First-principles data

aqueous-phase hydrolysis of the Si-O linkage by water in the Si(OSiH3)F2-OSiH3 cluster representing SiO2, 1 extra explicit H2O, pure water, associative mechanism | PBE0-D3(BJ)/SMD//B3LYP-D4 (remark: this method missed its lab check; the change with temperature is unreliable) | log10 of the Eyring rate per bond in s⁻¹ (80 °C, in pure water) 0.9 | log10 of the Eyring rate per bond in s⁻¹ (160 °C, in pure water) 1.5
TiAlN2 [I4_1/amd], Pd_Al center, alloy with ordered site occupancies | r2SCAN meta-GGA | Bader charge of Pd 0.20 e | magnetic moment of Pd 0 μB | relaxation volume 8.1 Å³ | shortest Pd-N distance 2.01 Å
Ni3Si [Pm-3m], Os migration by the interstitial mechanism | PBEsol on r2SCAN geometries (remark: not checked against measurements; a lower path may be missing) | migration barrier (within the (010) plane) 1.25 eV | migration barrier (in all three dimensions) 1.47 eV | solution energy at the highest saddle (against bulk Os) 6.16 eV
Ta2N [P-31m], solute Ga atoms, chemical-potential range limited by precipitation of the pure elements or by vacancies forming spontaneously, without other compounds as competing phases | optB86b-vdW on r2SCAN geometries (remark: not checked against measurements) | equilibrium activation energy of diffusion as an interstitial, from its most stable site (Ta-rich) 4.46 eV | equilibrium activation energy of diffusion as an interstitial, from its most stable site (N-rich) 6.00 eV
β-Si3N4 [P63/m], interstitial H next to interstitial H, net spin 1 μB at charge -1 and 0 μB at charge -2, in a metastable form at charge -2 | DD-r2SCAN + one-dimensional multiphonon theory with HSE06 coupling (remark: one charge is never the lowest (negative U); a lower electronic state was found; the pair isn't bound at some charges; such values missed their lab check badly, and real capture can be far faster) | direct multiphonon capture cross-section at 300 K (electron capture at charge -1) 2.1e-19 cm²
bare GaAs(110) surface, Cl atom (bonded to As of the surface) of reacted Cl2 (split into Cl (on As) and Cl (on Ga)), adsorbate coverage of 0.74 per nm² | r2SCAN on r2SCAN+rVV10 geometries (remark: other products may be lower) | Bader charge of Cl (ground state) -0.47 e | Bader charge of Cl (with the core hole, counting its charge) 0.09 e | adsorbate's gain of Bader electrons with the core hole (which overstates the charge transfer) 0.40
unpassivated clean AlAs(110) surface, reaction Mg (adatom) + Al (top layer) → Mg (top layer) + Al (adatom) (an adatom's exchange into the top layer), A = 1.36 nm² per surface cell | HSE06-D3(BJ)//r2SCAN+rVV10 (remark: not checked against measurements) | reaction energy 0.14 eV
N replacing O near the interface of an amorphous Al2O3 layer on amorphous InGa3Zn2O8, 1.1 Å into the amorphous InGa3Zn2O8 from interface 1, at a site bonded to 2 Ga + 1 In, Fermi level at the VBM of amorphous InGa3Zn2O8, against N2 molecules and O2 molecules | HISS (remark: one site in one model; not checked against measurements) | formation energy (charge 0) 4.34 eV | formation energy (charge -1) 6.68 eV
amorphous In-Ga oxide (In:Ga = 1:5), In atom (bonded to 6 O; 3.65 Å from the defect) at an O vacancy (charge 0; the missing O was bonded to 3 Ga; nearest metals Ga at 1.5 Å, Ga at 1.8 Å, Ga at 2.4 Å, Ga at 2.9 Å and In at 3.6 Å) | r2SCAN meta-GGA (remark: not checked against measurements; a learned potential made the glass; with the core hole its sign may differ) | initial-state In 1s binding-energy shift (relative to its element's mean in the defect-free film) -0.38 eV | initial-state In 1s binding-energy shift (relative to the same atom without the defect) 0.06 eV
amorphous oxide of Ga and Zn in the atomic ratio 2:1, O atom (bonded to 2 Ga and 1 Zn; 2.77 Å from the defect) at an O vacancy holding one H (charge +1; as H on metal; the missing O was bonded to 3 Ga; nearest metals Ga at 1.8 Å, Ga at 1.9 Å, Ga at 2.9 Å, Ga at 3.5 Å and Zn at 3.5 Å) | r2SCAN meta-GGA (remark: such values missed their lab check; a learned potential made the glass) | quadrupole coupling C_Q of ¹⁷O 4.87 MHz | field-gradient asymmetry η 0.32
bare α-quartz SiO2(0001), closed by siloxane bridges, etch step (*O)4Si + HCl(g) → (*O)3SiCl + *OH (HCl breaking the Si-O back bond), 1.44 nm² cell | HSE06-D3(BJ)//r2SCAN+rVV10 (remark: not checked against measurements) | adsorption energy before reaction (negative if bound) -0.24 eV | reaction energy (from the separated reactants to the product) -0.52 eV
amorphous oxide of Ga and Zn in the atomic ratio 1:2, Zn atom (bonded to 4 O; 3.68 Å from the defect) at an O vacancy holding one H (charge -1; as H on metal; the missing O was bonded to 3 Ga; nearest metals Ga at 1.5 Å, Ga at 1.9 Å, Ga at 2.0 Å, Zn at 2.5 Å and Zn at 3.4 Å) | LAK on r2SCAN geometries (remark: such values missed their lab check; a learned potential made the glass; it may ionize in a larger cell; metals trap two of the electrons, and in HSE06 such forms are almost never as stable as charge +1) | quadrupole coupling C_Q of ⁶⁷Zn -30.0 MHz
amorphous In-Ga-Zn oxide (In:Ga:Zn = 3:2:1), O atom (of a hydroxyl; neighbours Ga at 1.90 Å (which has 4 O), In at 2.21 Å (6 O); H at 0.976 Å; 0.98 Å from the defect) at interstitial H (charge +1; as a hydroxyl; nearest metals Ga at 2.4 Å, Ga at 2.7 Å, In at 2.8 Å, Ga at 3.1 Å and Ga at 3.4 Å), 1 eV broadening, energy scale calibrated to ZnO's measured peak | LAK with a full core hole on r2SCAN geometries (remark: such values missed their lab check; a learned potential made the glass) | onset of the O K-edge absorption (where the cross-section reaches 0.25 Mb) 533.93 eV | centroid of the O K-edge absorption (over 528 to 548 eV) 539.27 eV | peak energy of the O K-edge absorption (1st of 2 peaks) 536.4 eV | peak energy of the O K-edge absorption (2nd of 2 peaks) 538.3 eV
the gas-phase protolysis MoI4 + CH3CH(CH3)OH → Mo(CH3CH(CH3)O)I3 + HI | transition-state theory with Eckart tunneling on PW6B95-D3(BJ)//ωB97X-D3(BJ) (remark: the same calculation in ωB97M-V missed its lab check on rates) | log10 of the rate constant in cm³ molecule⁻¹ s⁻¹ (100 °C, high-pressure limit) -18.3 | log10 of the rate constant in cm³ molecule⁻¹ s⁻¹ (200 °C, high-pressure limit) -17.6 | log10 of the rate constant in cm³ molecule⁻¹ s⁻¹ (300 °C, high-pressure limit) -17.1 | log10 of the rate constant in cm³ molecule⁻¹ s⁻¹ (400 °C, high-pressure limit) -16.7
W substituting for Hf at the 180° domain wall on (100) in ferroelectric orthorhombic (Pca2_1) HfO2, tetragonal motif maintained across the boundary, polar layers not offset, defect with charge +2 at (0, 0, 0) in the paraelectric parent cell, 51 Å² of boundary per defect, boundary motion via O ions shifting inside their own cation tetrahedra | PBEsol on r2SCAN+rVV10 geometries (remark: not checked against measurements; the fixed cell favours places midway through a step; depends on the cell's width; uncorrected for its images' field, which can attract the wall) | barrier for the wall to step through the defect (easier direction) 0.581 eV | barrier for the wall to step through the defect (harder direction) 0.585 eV | highest overall climb for the wall to pass the defect (easier direction) 0.581 eV | highest overall climb for the wall to pass the defect (harder direction) 0.585 eV
V at the coincidence interface of Mo(001) with TiN(001), one solute atom per 0.79 nm², matched at 8:9 surface cells, rotated by 45°, TiN strained by -0.7% and -0.7% | RPBE (remark: not checked against measurements; an idealized interface, with no sites tried inside the TiN) | segregation energy from a substitutional site in bulk Mo (negative if bound) (most stable site) -0.16 eV
diffusion of rhenium in bulk iridium | RPBE (remark: the same calculation in r2SCAN missed its lab check; not relaxed in its magnetic state) | activation energy including any defect formation 4.78 eV
transition state of the gas-phase protolysis TaH3Cp2 + CH3CH2OH → TaH2(CH3CH2O)Cp2 + H2, reaction path with spin multiplicity 1 | ωB97X-D3(BJ) | Ta-H distance (breaking bond) 2.12 Å | Ta-H Mayer bond order (breaking bond) 0.41 | H-O distance (breaking bond) 1.34 Å | H-O Mayer bond order (breaking bond) 0.26 | Ta-O distance (forming bond) 2.30 Å | Ta-O Mayer bond order (forming bond) 0.48
the gas-phase dissociative ionization e⁻ + ZrCpF2 → ZrCpF⁺ + F + 2 e⁻ | CCSD(T)//ωB97X-D3(BJ) (remark: not checked against measurements) | thermochemical threshold energy at 0 K 12.88 eV
pristine (010) facet of Pnma NiSi (smallest lattice constant b), surface Si atom (bonded to 4 Ni and Si, and to Si of the adsorbate; 0.2 Å above the adsorbate-free surface's top heavy atom) beside reacted SiMe3(NHSiMe3) (split into C3H9Si (on Si) and C3H10NSi (on Si)), adsorbate coverage of 0.44 per nm² | RPBE ΔSCF on r2SCAN+rVV10 geometries (remark: its lab check passed, but had no case like this; the thin slab distorts; the surface is metastable, as it has a lower form; other products may be lower) | core-level Si 2p3/2 binding energy (from the Fermi level, calibrated to one measured line) 99.05 eV | core-level Si 2p3/2 binding-energy shift (relative to the substrate's own line) -0.62 eV
RP-type layered perovskite Sr3Ti2O7, (001) film clamped to the lattice of SrRuO3, space group I4/mmm, the ideal Ruddlesden-Popper cell's axes a ≤ b | DFT-LDA (remark: the same calculation in r2SCAN+rVV10 missed its lab check; r2SCAN+rVV10 missed a lab check of how strain shifts anatase's soft mode) | soft-mode share of the ionic permittivity along a 0.46 | soft-mode share of the ionic permittivity along b 0.46
P_Sc substitutional defect at the Al3Sc(111)/Ti(0001) coincidence-lattice interface, substitutional Sc site, distance to interface 2.9 Å, area per solute atom 0.87 nm², surface unit cell ratio 1:4, rotation angle 0°, Ti strain -1.6% and -1.6% | r2SCAN meta-GGA (remark: not checked against measurements; an idealized interface, with no sites tried inside the Ti; the solute relaxes over 1 Å off that site) | segregation energy from a substitutional site in bulk Al3Sc (negative if bound) -0.19 eV
a free-standing (111) film of 3 cation layers cut from monoclinic (P21/c) HfO2, with 4 × (O replaced by 2 F) on each face per 49 Å² cell | LDA on r2SCAN+rVV10 geometries (remark: not checked against measurements) | energy relative to the bulk monoclinic (P21/c) phase and free HF and H2O at 0 K -407.1 meV per cation | energy change from the bare film (per O replaced by 2 F, taking up HF and giving off H2O, negative if favorable) -1.844 eV
the reaction H2O* → OH* + H* on Ru(10-15) precovered with 1.8 (Cp) per nm², 1.69 nm² cell | RPBE//rev-vdW-DF2 | activation barrier from the adsorbed reactant 0.73 eV | reverse activation barrier from the separately adsorbed products 1.56 eV